First-principles data

[r2SCAN with HSE06 band edges] tetragonal yttrium molybdate (P-42₁m), Yᵢ center: number of unpaired electrons in the +3 charge state = 0.00, number of unpaired electrons in the +2 charge state = 1, number of unpaired electrons in the +1 charge state = 2, number of unpaired electrons in the 0 charge state = 3
[r2SCAN with HSE06 band edges] m-zirconium dioxide, Co_Zr center: emission FWHM at room temperature for electron capture in charge state -1 = 0.61 eV
[r2SCAN with HSE06 band edges] tetragonal BaMgAsF (P4/nmm), F_As center (remark: further charges may be stable): number of unpaired electrons in the +2 charge state = 0.00, number of unpaired electrons in the +1 charge state = 1, number of unpaired electrons in the 0 charge state = 0.00
[r²SCAN] wurtz-stannite Ag₂CdSiS₄ (010) surface, terminated by Ag₂S₂ over SiS: surface energy σ = 0.23 J/m²
[r²SCAN] tetragonal Hf₃Si₂ (P4/mbm), hafnium–silicon anti-site defect pair, charge: 0: formation energy of a pair of neighbouring anti-site defects = 5.20 eV
[r²SCAN] tetragonal Sr₄YIn₅ (110) surface (P4/mmm), terminated by Sr₄YIn₅ over Sr₄YIn₅: displacement of surface strontium atoms away from the middle of the slab = 0.12 Å, displacement of surface yttrium atoms away from the middle of the slab = -0.11 Å
[HSE06] wurtz-kesterite Ag₂CdSnS₄, Sn_Cd center (remark: further charges may be stable): transition level (2+/0) above Ev = 0.87 eV, transition level (2+/0) below Ec = 0.72 eV
[r2SCAN with HSE06 band edges] BaBPO5 (P3221), K on Ba's site (remark: further charges may be stable): acceptor level (0/-) above Ev = 1.42 eV, acceptor level (0/-) below Ec = 6.11 eV
[HSE06] hexagonal La2O3 (P-3m1), Zr on La's site next to a vacancy of La (remark: the host may rearrange around Zr_La–v_La(+1); the host may rearrange around v_La(0)): pairing energy (Fermi level at the host's own trapped hole's level, positive means attraction) = 0.64 eV
[r2SCAN with HSE06 band edges] tetragonal AgCuHgGeS₄ (I-4), V_Ge center, growth conditions most conducive to defect formation (remark: further charges may be stable): defect formation energy ΔHD,q (q = -4, EF = EV) = 7.81 eV
[r²SCAN] rhombohedral BaGdO₂ (10-11) surface (R-3m), terminated by a half layer of Gd over O: site-projected magnetic moment of the outermost Gd atoms = 6.80 Bohr magnetons
[HSE06] cinnabar (HgS) (P3221), N on S's site (remark: further charges may be stable): double donor level (2+/+) above Ev = 0.60 eV, double donor level (2+/+) below Ec = 1.66 eV, transition level (+/-) above Ev = 1.16 eV, transition level (+/-) below Ec = 1.11 eV
[r²SCAN] orthorhombic MoCoB (210) surface (Pnma), terminated by B over Mo: work function Φ = 4.92 eV
[r²SCAN] orthorhombic Sc₇AsS₅ (010) surface (Cmcm), terminated by As over 2 S and 2 Sc: displacement of surface arsenic atoms away from the middle of the slab = -0.67 Å
[r2SCAN with HSE06 band edges] c-indium(III) oxide, Be_In center, 24d site (0.28, 0, 0.25): number of unpaired electrons in the +3 charge state = 0.00, number of unpaired electrons in the +2 charge state = 1, number of unpaired electrons in the +1 charge state = 0.00, number of unpaired electrons in the 0 charge state = 1, number of unpaired electrons in the -1 charge state = 0.00
[r²SCAN] K2CdCr2O8·2H2O (P-1), (01-1) surface, ending in KH over O, from the bulk band edges: VBM depth below vacuum = 6.04 eV
[r²SCAN] orthorhombic Mg₂GeS₄ (201) surface (Pnma), terminated by S (out of 3 S) over a half layer of Mg, MgS, 2 S (out of 3 S) and Ge, from the bulk band edges: VBM depth below vacuum = 6.49 eV
[HSE06] tetragonal GdZnAsO (101) surface (P4/nmm), terminated by As over ZnO, from the bulk band edges: VBM depth below vacuum = 5.04 eV
[r²SCAN] M-yttrium tantalate, excess electron self-trapped as a small polaron: stabilisation energy of the self-trapped state = 0.62 eV, depth of the level below the bottom of the conduction band = 1.61 eV, lattice deformation energy = 0.99 eV, activation energy for hopping = 0.17 eV
[HSE06] hexagonal cadmium sulphide (P6₃mc), F_S center, Wyckoff site 2b, x = 1/3, y = 2/3, z = 0.44: donor level (+/0) above Ev = 2.16 eV, donor level (+/0) below Ec = 0.03 eV
[r²SCAN] tetragonal PrPd₂Si₂ (001) surface (I4/mmm), terminated by Pr over Si: work function Φ = 2.58 eV
[r²SCAN] MnN (Pmmn), (001) surface, ending in Mn over N: site-projected magnetic moment of the outermost Mn atoms = 3.30 Bohr magnetons
[r²SCAN] hexagonal Rb₂Mo₃O₉(SeO₃) (P6₃), (10-10) surface plane, terminated by a half layer of O over a half layer of O and O: surface energy σ = 0.36 J/m²
[r²SCAN] hexagonal V₄Al₂₃ (10-10) surface (P6₃/mmc), terminated by V over 4 Al and 2 Al: surface energy σ = 1.36 J/m²